First-principles data

* SnTe₂ in C2/m, no. 12, Sb at the Te position, on 1 of 16 sublattice sites: r2SCAN+rVV10 electronic DOS in a window of about ±0.4 eV centered on the Fermi energy 0.504 states/eV per atom
* V₈N in P4₂/mnm, no. 136, (100) face, 17.2 Å thick film: PBEsol surface energy per unit area 3.0 J m-2